rhombohedral Ir2Sc4Si in No. 166; r2SCAN+SOC; calculated energy band gap: 0.00 eV
monoclinic Zn3PBrI2 in No. 6; HISS; calculated maximum gap around the Fermi energy: 3.144 eV; calculated ε(lowest unoccupied) − ε(highest occupied): 3.144 eV